crystal	symmetry	theory	onset of strong absorption (10 per μm) [eV]	reflectance at 589 nm [%]	refractive index at 589 nm	extinction coefficient at 589 nm	refractive index at 193 nm	extinction coefficient at 193 nm
CsNa2AgO2	Fmmm, no. 69	HSE	4.017	9.948	1.921	0.000	1.910	1.366
Ba3AsPS8	P3m1, no. 156	HSE	4.103	15.80	2.320	0.000	2.869	1.163
Mg5BeS3Te3	Cm	GGA-PBEsol	3.370	20.80	2.677	0.001	1.828	2.138
SrGa2S4	I422, no. 97	GGA-PBEsol	3.481	20.79	2.676	0.000	2.315	2.274
zircon-type LuVO4	-	HSE	5.401	11.61	2.034	0.000	2.376	0.727
Th3As4	I-43d, no. 220	TASK	1.464	40.77	3.912	1.514	2.123	2.164
Ag2CdSnTe2SSe	P1, no. 1	TASK	1.898	24.04	2.772	0.607	2.152	1.624
Li3VS3Se	R3m, no. 160	SCAN	2.429	19.03	2.547	0.000	1.394	0.135